Computed values

HSEsol predicts that the Si_Ga defect in a sheet of ordered Ga₀.₅Al₀.₅Te (-0.8% in-plane biaxial strain, 1 in 9 substituted) (remark: doubtful) has a M_tot per cell of 1 μB. DFT-PBEsol predicts that a neutral Pb-on-Te antisite in Pb5Se3Te2 (C2/m) (30-atom cell) (remark: doubtful: the moment doesn't fit the electron count, so bands are partly filled on this k-mesh) has a M_tot per cell of 0.624 μB and a maximum spin magnetic moment on a single atom of 0.088 μB.